Calculations on CsSiN (P4/nmm) with DFT (r2SCAN) (remark: doubtful: the cells may differ in a second way, such as a distortion that only some of them made, so their differences needn't come from the stated change) yield an electron band mass of 4.58 mₑ. Calculations on C5H4N2O3Se2 (P-1, no. 2) (fixed C5H4N2O3S2 cell) with rVV10 yield an electron band mass of 2.34 mₑ. Calculations on rhombohedral perovskite LaGaO3 with WC yield an electron band mass of 0.53 mₑ. With DFT (r2SCAN), we obtain for N1 O2 Y1 Zr1 (I212121, no. 24) (at a pressure of 12 GPa) an electron band mass of 0.57 mₑ. Calculations on Cu1 Sc1 Te2 (P-4m2, no. 115) with rev-vdW-DF2 yield an electron band mass of 1.28 mₑ. Calculations on O1 P8 Se11 (P1, no. 1) with rev-vdW-DF2 (remark: doubtful) yield an electron band mass of 0.66 mₑ. Calculations on C9H9ClN2O2 (P-1, no. 2) (+2.4% isotropic strain within the (001) plane) with rVV10 yield an electron band mass of 2.67 mₑ. With MS0, we obtain for La3LuSc2O9 (P3m1) an electron band mass of 1.75 mₑ. Calculations on ordered W0.5Mo0.5S0.25Se1.75 (P3m1, no. 156) (+1.5% isotropic strain within the (0001) plane) with DFT-PBEsol (remark: doubtful: the gap is so narrow that the bands may be inverted) yield an electron band mass of 0.64 mₑ. With MS0, we obtain for Al1 B1 Ga1 P3 (Cm, no. 8) (fixed GaAlBAs3 cell) an electron band mass of 0.33 mₑ. With DFT-PBEsol, we obtain for Al1 Li1 Se4 Zn2 (I-4, no. 82) an electron band mass of 0.16 mₑ. Calculations on Cd6 S2 Se1 Te3 (Cm, no. 8) (-2% isotropic strain within the (001) plane) with mTASK yield an electron band mass of 0.17 mₑ. Calculations on Ge1 Sc2 Te4 (I-4, no. 82) (fixed GeIn2Te4 cell) with DFT-PBEsol yield an electron band mass of 0.74 mₑ. With DFT (r2SCAN), we obtain for ordered Zr0.5Ti0.5O2 (P2/c, no. 13) (-1% isotropic strain within the (010) plane) an electron band mass of 2.14 mₑ. With DFT-PBEsol, we obtain for ordered Sr0.5Ca0.5SnO3 (P4/mmm, no. 123) an electron band mass of 0.21 mₑ. Calculations on Ba2Lu2O5 (Ima2) with DFT (r2SCAN) yield an electron band mass of 0.52 mₑ. Calculations on C5 Fe1 O5 (C2/c, no. 15) (under biaxial strain of +2% in the (001) plane, other dimensions fixed) with r2SCAN+rVV10 yield an electron band mass of 3.83 mₑ. Calculations on Bi1 Cs1 H1 (C2/m, no. 12) with DFT (r2SCAN) (remark: doubtful: the gap is so narrow that the bands may be inverted) yield an electron band mass of 0.41 mₑ. With DFT (r2SCAN), we obtain for Fr3KBr4 (Cmmm) (+3% uniaxial strain along [010]) an electron band mass of 0.37 mₑ. With DFT (r2SCAN), we obtain for palmierite-type K2PbMo2O8 (fixed Tl2PbMo2O8 cell) (remark: doubtful) an electron band mass of 1.61 mₑ. With DFT (r2SCAN), we obtain for MgCd3S2Se2 (R3m) an electron band mass of 0.23 mₑ. Calculations on Kr (Fm-3m, no. 225) (at a pressure of 2 GPa) with DFT (LDA) yield an electron band mass of 0.35 mₑ. Experimentally, Kr (solid, Fm-3m) at ambient pressure has an electron mass of 0.5 m_e (from Wannier series of methyl iodide impurity, impurity absorption spectra). Calculations on Al6 As8 Ga1 Sc1 (P3m1, no. 156) with DFT (r2SCAN) yield an electron band mass of 2.32 mₑ. Calculations on O3 Se1 (P-421c, no. 114) with rev-vdW-DF2 yield an electron band mass of 0.66 mₑ.